Calculated properties

According to DFT (PBEsol), Co_{Pt} in hexagonal Pt2B (P6_3/mmc) (1 in 16) has a substitutional energy of 0.43 eV.

According to DFT (PBEsol), Ba_{La} in orthorhombic CaLaPdCu (Amm2) (1 in 6) has an average DOS within approximately ±0.4 eV of the Fermi level of 0.661 states/eV per atom.

At the DFT (r2SCAN) level, the tetragonal Ru4CoAl5 (101) surface (P4/mmm) (11.6 Å film) shows a surface energy of 2.77 J/m2.

At the hybrid DFT (HSE06) level, niobium (Nb) shows an average DOS within approximately ±0.4 eV of the Fermi level of 1.232 states/eV per atom.

At the PET-MAD-S 1.6 (machine-learned potential) level, a neutral Sn-on-Pt antisite (site 2 of 3) in Ba2Pt4Ga3Sn (P-4m2) (30-atom cell, from the pure elements) shows a ΔE_f of 1.33 eV.

At the DD-RSH-CAM level, Li_{Na} (site 1 of 2) in monoclinic Na2ZnO2 (P2_1/c) (1 in 16) shows a calculated largest energy gap near the Fermi level of 5.017 eV and a calculated occupied-unoccupied gap of 5.017 eV.

At the PET-OMAD-S+D3(BJ) (machine-learned potential) level, ZnAlAsS (R3m) shows an E_form of -0.61 eV/atom.

At the DFT (r2SCAN) level, a neutral V vacancy in NbVW2 (F-43m) (32-atom cell) shows an average nearest-neighbor outward relaxation at the defect site of -0.051 Å and a maximum host-atom displacement Δr_max of 0.092 Å.

At the DFT (PBEsol) level, Hf_{V} in orthorhombic magnesium orthovanadate (Mg3V2O8) (Cmce) (1 in 4) shows a substitutional energy of 0.53 eV.

According to DFT (r2SCAN), Au_{V} in D022 vanadium trialuminide (I4/mmm) (20% Au) has an a-axis length of 3.827 Å, a c lattice constant of 8.082 Å, an average bond length at the dopant site (12 nearest neighbors) of 2.797 Å and a change in average atomic volume of 2.431 %.

At the DFT (r2SCAN) level, monoclinic Ta6Ru5Rh (C2/m) shows a mean atomic volume of 15.7 Å^3/atom.

At the hybrid DFT (HSE06) level, rhombohedral CaMgAu4In2 (R-3m) (remark: doubtful: it includes the strain energy of another functional's geometry) shows an E_form of -0.49 eV/atom.

At the DFT (PBEsol) level, In substituting for Ag (next to 5 Ag and 5 Sc) in Sc2AuAg3 (P4mm) (1 in 12) shows an average DOS within approximately ±0.4 eV of the Fermi level of 0.346 states/eV per atom.

According to DFT (r2SCAN), the (110) surface of Ir5CuAl4 (P4/mmm) (8.4 Å film) has a surface energy of 2.35 J/m2.

At the vdW-DF3-opt1 level, Hg_{Cd} in chalcopyrite cadmium silicon arsenide (1 in 10) shows a substitutional energy of 0.49 eV.

At the DFT (PBEsol) level, the α-sodium monouranate (100) surface (5.7 Å film) shows a surface energy of 0.52 J/m2.

At the DFT (r2SCAN) level, triclinic AgLiCdSiSe2S2 (P1) shows an electron band mass of 0.23 m₀.

According to DFT (r2SCAN), a (11-20) film of TiZnGa (about 8 Å thick, with Al for the outermost Ga) has an average DOS within approximately ±0.2 eV of the Fermi level of 0.628 states/eV per atom.

According to hybrid DFT (HSE06), H_{i}⁰ in hexagonal Mg3Pd2Ag3 (P-62m) (24-atom cell) has an average DOS within approximately ±0.4 eV of the Fermi level of 0.271 states/eV per atom.

According to DFT (PBEsol), the (010) surface of ScPb2BiO6 (P21/c) (11.7 Å film) has an E_vac − E_CBM of 4.91 eV.

According to DFT (LDA), Hf substituting for Ta (site 1 of 2) in 1T'-TaTe2 (C2/m) (1 in 9) (remark: doubtful: it includes the strain energy of another functional's geometry) has a substitutional energy of -0.89 eV.

At the r2SCAN+D3(BJ) level, a neutral S vacancy (site 4 of 5) in TiPt4S10 (P-3m1) (45-atom cell) shows a calculated occupied-unoccupied gap of 0.068 eV.

At the DFT (PBEsol) level, the tetragonal MgNbZn2 (110) surface (P4/mmm) (6.2 Å film) shows a surface energy of 1.49 J/m2.

According to MACE-MPA-0 (machine-learned potential), Ni_{Co} in tetragonal Y2CoPtC (P4/mmm) (1 in 6) has a substitutional energy of -0.10 eV.